Task: estimate the r²SCAN result for a palladium interstitial defect in alpha-quartz germanium dioxide.
Answer: nearest-neighbour Pd–O distance, charge state +3 1.95 Å, nearest-neighbour Pd–O distance, charge state +1 2.09 Å, nearest-neighbour Pd–O distance, charge state 0 2.04 Å, nearest-neighbour Pd–O distance, charge state -1 2.10 Å and nearest-neighbour Pd–O distance, charge state -2 2.24 Å

Task: estimate the PBEsol ΔSCF on HSE06 geometries result for a Ge atom (bonded to 3 Ge at 2.48 to 2.50 Å; 0.0 Å from the defect's centre; 0.5 Å into the Ge from the interface) at a Ge dangling bond (backed by three Ge) (charge -1; 0.5 Å into the Ge from the interface) in a stack of GeO2 on (110)-oriented Ge (remark: atoms' shifts narrowly missed their lab check; one small model of the interface).
Answer: ΔEB(Ge 2p) relative to the same atom in the defect-free system -0.86 eV, initial-state part of the defect-induced Ge 2p BE shift (same atom, with vs. without the defect) -0.78 eV and final-state contribution to the Ge 2p core-level shift relative to the same atom without the defect -0.08 eV

Q: What does r²SCAN+rVV10 give for the band of the wag of BH2 bonded to Ge (one mode per cell) at the reacting site after the step BH3(g) → BH2* + H* (at two bonded surface atoms (bare Ge and bare Ge)) on otherwise H-saturated Ge(110) surface (1.4 nm² supercell) (remark: not checked against measurements; the product may have lower forms)?
A: The out-of-plane IR intensity per cell is 1.8 km/mol.

Task: estimate the HSE06 result for an O vacancy with added 2 H near the interface of SiO2 on the polar faces of 4H-SiC (a-SiO2, 2.6 Å from interface 1 with the Si-terminated (0001) face of 4H-SiC) (remark: one site in one model).
Answer: total spin magnetisation in charge state 0 0.00 Bohr magnetons

Task: estimate the r²SCAN result for an oxygen substitutional on nitrogen adjacent to a vacancy on the aluminum sublattice in 2H-aluminum nitride (charge 0, Cs symmetry, atom: the defect's O, with 3 Al as neighbours) (remark: the ground state's spin is unsure).
Answer: maximum eigenvalue of the atom's 3×3 on-site Hessian block (all other atoms frozen) 22.4 eV/Å², second-largest eigenvalue of the single-atom Hessian (all other atoms frozen) 20.7 eV/Å² and on-site force constant along the softest direction (all other atoms fixed) 8.21 eV/Å²

Task: estimate the r²SCAN result for a Ga atom (neighbours O at 1.85, 1.89, 1.96 and 2.24 Å; H at 1.60 Å; nearest metal Ga at 2.89 Å; 1.6 Å from the defect) at an O vacancy holding one H (charge +1; as H on metal; the missing O was bonded to 2 Ga and 1 Zn; nearest metals Ga at 1.8 Å, Zn at 2.0 Å, Ga at 3.1 Å, Ga at 3.5 Å and Zn at 3.6 Å) in amorphous Ga-Zn oxide (Ga:Zn = 1:1) (remark: such values missed their lab check; a learned potential made the glass).
Answer: ⁷¹Ga QCC (C_Q) 20.3 MHz and quadrupolar asymmetry parameter ηQ 0.60

Q: What does PBEsol give for F at the (11-24)[1-100] symmetric tilt grain boundary in hcp Ru (one solute atom per 0.65 nm²) (remark: the same calculation in r2SCAN missed its lab check)?
A: The E_seg at the most favorable segregation site, relative to a substitutional site in bulk Ru (negative if bound) is -1.96 eV.

Task: estimate the optB88-vdW//rev-vdW-DF2 result for the reaction MoO2I2* → MoOI2* + O* on Mo(110) precovered with 5.3 I per nm² (1.12 nm² cell) (remark: the same calculation in rev-vdW-DF2 missed its lab check on clean surfaces' barriers; the barrier may be too high, as the path starts above the reactants' lowest state; the layer rearranges into a higher form than its reference, and a lower one may exist).
Answer: TS energy vs. gas-phase reactant -2.09 eV and ETS(covered) − ETS(clean), both relative to the gas phase 3.66 eV

Q: What does r²SCAN+rVV10//rev-vdW-DF2 give for the reaction W(C2H4)Cl5* → WCl5* + C2H4* on W(110) (remark: this method puts whole depositions too far uphill)?
A: The reaction energy for separately adsorbed reactants and products is -3.85 eV.

Task: estimate the ωB97M-V/SMD//B3LYP-D4 result for TS1 for Sc-O bond breaking between Sc(OH)2(H2O) and OSc(OH)2(H2O) in a Sc2O3 cluster model, by aqueous H2O2 with its O-O bond kept (3 further explicit waters, etchant at 1 mol/L, a path on which the metal first binds the new group; at this point: Sc-O forms).
Answer: Wiberg bond index of the Sc–O bond to the leaving group 0.43, IAO charge on the central Sc atom 1.36 e and Wiberg index of the developing Sc···O bond 0.12

Q: What does RPBE on r²SCAN geometries give for vacancy-mediated migration of ruthenium in nickel disilicide (Fm-3m) (substitutional on the Ni site, paired with V_Ni) (remark: not checked against measurements; an upper bound; activation energies built on it missed their lab check)?
A: The migration energy for three-dimensional diffusion is 3.53 eV and the E_saddle,max (solute hops) − E_min (solute–vacancy pair) is 3.53 eV.

Task: estimate the HSE06 on r²SCAN geometries result for C-site O impurity at the Frank partial bounding an extrinsic stacking fault in carbon (Fd-3m) (Burgers vector 1/3⟨111⟩, line along ⟨110⟩, fault plane (111), core structure: 5/7 ring, with every atom fourfold, one defect per 10.1 Å of line) (remark: not checked against measurements).
Answer: bulk defect level (0/-1) above Ev 4.11 eV and bulk defect level (-1/-2) above Ev 5.13 eV

Q: What does rev-vdW-DF2 give for CH2CHCCH adsorbed on Ir(100) (remark: this method missed its lab check on binding energies)?
A: The Gibbs free energy change on adsorption (harmonic) at 200 °C and 10 Pa is -3.03 eV, the Gibbs free energy change on adsorption (harmonic) at 300 °C and 10 Pa is -2.72 eV and the Gibbs free energy change on adsorption (harmonic) at 400 °C and 10 Pa is -2.41 eV.

Q: What does r²SCAN give for near-interface Hf_Si in the Si4O5N2/Si(001) system (1.7 Å into the amorphous Si4O5N2 from interface 2, at a site bonded to 1 N + 3 O, Fermi level at the VBM of Si, against hcp Hf and Si) (remark: one site in one model; not checked against measurements)?
A: The formation energy of the defect with charge q = 0 is -0.18 eV.

Task: estimate the LAK ΔSCF on r²SCAN geometries result for the O atom (of those within 4 Å) whose 1s level changes most at an O vacancy (charge +2) in In-Zn-O in the amorphous phase (In:Zn at. ratio 1:1) (remark: not checked against measurements; a learned potential made the glass; without the cell's charged background, about 0.2 eV higher per unit of positive charge; some sites aren't minima in HSE06; some sites include a lasting rearrangement of the glass).
Answer: mean shift in O 1s core-electron binding energy (ΔCEBE) across 32 sites, measured from the oxygen average in the defect-free film 0.37 eV, O 1s core-level binding energy shift relative to the O average in the defect-free film (minimum over 32 sites) -0.65 eV, O 1s BE shift vs. the defect-free film's O mean (highest of 32 sites) 1.25 eV, O 1s core-level shift (CLS) from the mean O 1s binding energy of the defect-free film, averaged over the 9 sites with 2 In and 2 Zn nearest neighbours 0.32 eV, O 1s XPS binding-energy shift from the element's average in the defect-free film (mean over the 4 sites 3-fold coordinated by In) 0.21 eV and O 1s core-level shift (CLS) from the mean O 1s binding energy of the defect-free film, averaged over the 8 sites with 3 In and 1 Zn nearest neighbours 0.50 eV

Task: estimate the RPBE on r²SCAN+rVV10 geometries result for a shorted capacitor of wurtzite Ga0.67Sc0.33N (0001) between Ir-ended IrAl(001) electrodes (8 cation planes thick, ordered alloy with zigzag chains of the rarer cation, CsCl-type IrAl strained to fit the film, abrupt single-domain model) (remark: the same calculation in HSE06 missed its lab check).
Answer: n-type SBH (polarization away from the interface) 1.90 eV, electron Schottky barrier height with polarization pointing toward the interface 1.72 eV, φBp at the interface where P points from the electrode into the film 1.28 eV and φBp at the interface where P points from the film into the electrode 1.46 eV

Task: estimate the PBEsol on HSE06 geometries result for Sc on Si's site in beta-Si3N4 (P63/m) (charge 0, spin 1/2, about Cs symmetry, nucleus: N with 2 Si at 1.74 Å and 1 Sc at 2.06 Å, with the most spin).
Answer: ¹⁴N isotropic hyperfine coupling constant 10.6 MHz, ¹⁴N dipolar HFCC A_dip (A∥ = A_iso + 2A_dip) 21.0 MHz, ¹⁴N nuclear quadrupole coupling constant 2.51 MHz and integrated spin magnetization in the atom's Voronoi volume 0.435 electrons

Q: What does rev-vdW-DF2 give for two C atoms substituting for neighbouring S atoms in the same atomic plane of free-standing monolayer 2H-WS2?
A: The most stable charge state for EF at midgap is 0.00 e.

Q: What does rev-vdW-DF2 give for interstitial O in the Cu(111) subsurface (weakest-bound O at 9.9 atoms/nm² (5/cell), most stable subsurface site at depth ≤ 2.15 Å, others still adsorbed) (remark: the layer reconstructs the surface, and other reconstructions may be lower; a host atom moved far off its site; metastable, as a structure with a displaced host atom lies lower)?
A: The lowest of three vibrational eigenfrequencies with only the O atom free to move is 166 cm⁻¹, the middle of three vibrational eigenfrequencies with only the O atom free to move is 294 cm⁻¹ and the wavenumber ν̃ of the highest of three localised oxygen vibrations in a static lattice is 439 cm⁻¹.

Task: estimate the DD-r²SCAN result for a zinc substitutional on silicon in zinc blende silicon carbide (total spin moment of 2 μB in the 0 charge state and 1 μB in the -1 charge state) (remark: such values missed their lab check).
Answer: PL band width W(0 K) for hole capture by the -1 state 0.29 eV

Q: What does HSE06 give for S_Si + H near the SiO2/Si(001) interface (Si side of interface 1, d = 4.0 Å) (remark: one site in one model; not checked against measurements)?
A: The energy released on trapping interstitial hydrogen from 7.1 Å inside the silicon (positive if bound, Fermi energy at the silicon valence band top) is 1.33 eV, the energy required to move the bound H to an interstitial site 7.1 Å into the Si when the Fermi level lies at mid-gap of Si is 2.06 eV and the hydrogen binding energy relative to its interstitial position 7.1 Å into the silicon (Fermi energy at the conduction-band minimum of Si, positive if favourable) is 1.74 eV.

Task: estimate the r²SCAN result for cleavage on the (311) plane of Rh (Fm-3m) (cut between atomic planes 1.15 Å apart) (remark: r2SCAN probably overstates the clean faces' magnetism).
Answer: unrelaxed separation energy at an opening displacement of 1.05 Å 2.878 J/m2, unrelaxed separation energy at an opening displacement of 1.4 Å 3.725 J/m2, unrelaxed separation energy at an opening displacement of 1.9 Å 4.555 J/m2, unrelaxed separation energy at an opening displacement of 2.6 Å 5.168 J/m2, unrelaxed separation energy at an opening displacement of 3.6 Å 5.475 J/m2 and energy per unit area to pull the two halves far apart without relaxation 5.570 J/m2

Q: What does rev-vdW-DF2 give for the band of the O-H stretch of hydrogen-bonded OH bonded to Ga and In (one mode per cell) at the reacting site after the step O-H* + O-MoO2Cl* → (O)2MoO2* + HCl (earlier: MoO2Cl2 binds at O-H and loses Cl as HCl) on amorphous InGaZnO4 surface carrying 6.9 × 10¹⁴ OH/cm² (1.2 nm² supercell) (remark: one small patch, and a learned potential made the glass; the product may have lower forms)?
A: The mean internuclear distance r of the bonds taking part in the stretch is 0.994 Å.

Task: estimate the r²SCAN ΔSCF on r²SCAN+rVV10 geometries result for a C atom (in C3H9Si; bonded to 3 H and Si, and to Ta of the surface; one of 2 alike) of reacted SiHMe3 (split into C3H9Si (on Ta) and H (on Ta)) on bare Ta(110) slab (adsorption density 0.81 nm⁻²) (remark: its lab check passed, but had no case like this; other products may be lower).
Answer: C 1s BE (vs. EF, one-point calibration to experiment) 283.89 eV

Q: What does r²SCAN+rVV10 give for tetragonal (P42/nmc) Hf0.5Zr0.5O2 with Lu on 6.25% of the cation sites and compensating vacancies on 1.56% of the O sites (clamped to the polar phase's (111) plane at +2% biaxial strain, in its own lowest orientation, one quasi-random Hf15Zr15Lu2O63 cell) (remark: this method missed its lab check; the tetragonal cell is distorted, and is tetragonal only on average)?
A: The relative energy with respect to the ferroelectric Pca2_1 film is 10.3 meV per formula unit.

Task: estimate the LC-ωPBE-D3(BJ)/SMD//B3LYP-D4 result for the oxidative attack of ClO⁻ on the Si–Si bond of the SiH2F–SiH3 cluster model of Si in water (3 additional explicit water molecules, 1 M etchant, stepwise oxidation) (remark: this method missed its lab check).
Answer: complexation free energy at 25 °C (reactant complex minus separated reactants) 38.5 kJ/mol, G_rel of the intermediate (adduct, 25 °C, separated reactants as reference) -2.1 kJ/mol, Gibbs energy of the second transition state relative to the separated reactants (Si-O forms, Si-Si breaks and O-Cl breaks, 25 °C) 49.1 kJ/mol and relative Gibbs energy of the post-reaction complex (25 °C, separated reactants as zero) -477.3 kJ/mol

Q: What does r²SCAN give for an O atom (bonded to 1 Ga and 2 Zn; 2.35 Å from the defect) at interstitial H (charge -1; as a hydroxyl; nearest metals Zn at 2.3 Å, Zn at 2.4 Å, Zn at 2.4 Å, Zn at 2.7 Å and Ga at 2.9 Å) in Ga-Zn-O in the amorphous phase (Ga:Zn at. ratio 1:2) (remark: not checked against measurements; a learned potential made the glass; it may ionize in a larger cell; metals trap two of the electrons, and in HSE06 such forms are almost never as stable as charge +1; includes a lasting rearrangement of the glass; without the cell's charged background, about 0.2 eV higher per unit of positive charge; with the core hole its sign may differ)?
A: The O 1s binding energy shift without final-state effects, relative to the O average in the defect-free film is -0.18 eV and the O 1s binding energy shift without final-state effects, relative to the same atom in the absence of the defect is 0.23 eV.

Q: What does r²SCAN with half a core hole give for an O atom (neighbours Zn at 1.99 Å (which has 4 O), Zn at 2.02 Å (5 O), Zn at 2.06 Å (4 O), In at 2.22 Å (6 O)) in amorphous multicomponent oxide with In, Ga and Zn cations in a mole ratio of 2:1:1 (undefected host, quenched structure no. 6, broadening width 1 eV, energies corrected to reproduce the experimental peak in ZnO) (remark: not checked against measurements; a learned potential made the glass)?
A: The O K-edge absorption cross section at the 1st of 3 peaks is 1.65 Mb, the X-ray absorption cross-section σ at the 2nd of 3 O K-edge peaks is 0.98 Mb and the peak absorption cross section σ_peak at the oxygen K edge (3rd peak out of 3) is 0.51 Mb.

Q: What does PBEsol on HSE06 geometries give for zinc at a substitutional site adjacent to a chromium interstitial defect in c-silicon (charge +1, spin 3/2, about C3v symmetry, nucleus: Si with 4 Si at 2.35 to 2.37 Å, 6.03 Å from the atom with the most spin, mean of 6 alike) (remark: may be spin-contaminated)?
A: The integrated spin magnetization in the atom's Voronoi volume is -0.010 electrons.

Q: What does r²SCAN give for the 10 O atoms (those within 4 Å of the defect) at an O vacancy (charge +2; the missing O was bonded to 3 In; nearest metals In at 1.8 Å, In at 2.4 Å, In at 2.5 Å, In at 3.2 Å and In at 3.3 Å) in amorphous In-Ga-Zn oxide (In:Ga:Zn = 10:1:1) (remark: not checked against measurements; a learned potential made the glass; without the cell's charged background, about 0.2 eV higher per unit of positive charge)?
A: The mean initial-state ΔEB(O 1s) relative to the same atoms with no defect is 0.12 eV.

Task: estimate the rev-vdW-DF2 result for the P penetration TS at Ti5Si3(0001) (Si/Ti-terminated) (θ_P = 2.1 atoms/nm², between the lowest energy minima in the depth ranges 0–2.15 Å and 2.15–4.3 Å).
Answer: max. host atom displacement 0.45 Å and energy cost of distorting the host lattice 1.89 eV

Q: What does PBEsol with a finer k-mesh on r²SCAN+rVV10 geometries give for a shorted capacitor of wurtzite ZnO (0001) between Hf-ended HfN(111) electrodes (8 cation planes thick, rock-salt HfN strained to fit the film, single domain) (remark: the same calculation in r2SCAN+rVV10 missed its lab check; an interface reacted; sensitive to the k-mesh; a band edge is near the Fermi level in r2SCAN+rVV10, so carriers may spill into the film; includes any change in the interface's bonding)?
A: The ΔφBn on switching P from pointing toward the electrode to pointing away from it is -0.07 eV.